LDA run on MnFe3In4 (P4/mmm) (remark: doubtful: it relaxed to a cell whose proportions differ from the given one's by over 8%) finished: orbital moment of the most magnetic element = 0.039 μB, Poisson's ratio (Hill average) = 0.328, longitudinal speed of sound in a polycrystal = 3.989 km/s, transverse speed of sound in a polycrystal = 2.017 km/s, elastic Debye temperature = 275.2 K
r2SCAN run on Ni₃Pt₄Cu (P4/mmm), +1% axial strain in the [001] direction (remark: doubtful) finished: orbital moment of the most magnetic element = 0.044 μB, energy relative to the unstrained cell = 0.638 meV/atom, uniaxial stress, positive in tension = 1.428 GPa
PBEsol run on quaternary Heusler CrFeCoGe, under biaxial strain of -0.8% in the (001) plane finished: orbital moment of the most magnetic element = -0.008 μB, energy relative to the unstrained cell = 0.606 meV/atom, mean in-plane stress, positive in tension = -0.918 GPa
r2SCAN run on MgMnSi (P4/nmm), +1.2% uniaxial strain along [001] (remark: doubtful) finished: orbital moment of the most magnetic element = 0.021 μB, energy relative to the unstrained cell = 1.089 meV/atom, uniaxial stress, positive in tension = 1.817 GPa
LDA run on MnFe₅Cd₄ (P4/mmm) finished: orbital moment of the most magnetic element = 0.061 μB, Poisson's ratio (Hill average) = 0.329, longitudinal speed of sound in a polycrystal = 5.037 km/s, transverse speed of sound in a polycrystal = 2.542 km/s, elastic Debye temperature = 356.6 K
N12 run on FePt₂Ag (P4/mmm) finished: orbital moment of the most magnetic element = 0.057 μB
LDA run on Ta₂MnFeIr₂Al₂ (P4̄m2) finished: orbital moment of the most magnetic element = -0.001 μB, Poisson's ratio (Hill average) = 0.317, longitudinal speed of sound in a polycrystal = 5.408 km/s, transverse speed of sound in a polycrystal = 2.800 km/s, elastic Debye temperature = 391.2 K
r2SCAN run on CaCrRh2 (P4/mmm), at 12 GPa (remark: doubtful) finished: orbital moment of the most magnetic element = 0.013 μB
r2SCAN run on CrCo₂Ni₉ (P4/mmm) (remark: doubtful) finished: orbital moment of the most magnetic element = 0.092 μB
PBEsol run on RhCo₃ (Imm2) finished: orbital moment of the most magnetic element = 0.079 μB, shear modulus (Hill average) = 118.7 GPa, Young's modulus (Hill average) = 305.8 GPa, Poisson's ratio (Hill average) = 0.288, longitudinal speed of sound in a polycrystal = 6.253 km/s, transverse speed of sound in a polycrystal = 3.409 km/s
PBEsol run on Co2GaGe (Fm-3m), +1.5% uniaxial strain along [111] finished: orbital moment of the most magnetic element = 0.025 μB, energy relative to the unstrained cell = 1.180 meV/atom, uniaxial stress, positive in tension = 2.121 GPa
vdW-DF2 run on MoMnFeZn (F4̄3m), under biaxial strain of -4.5% in the (001) plane finished: orbital moment of the most magnetic element = 0.026 μB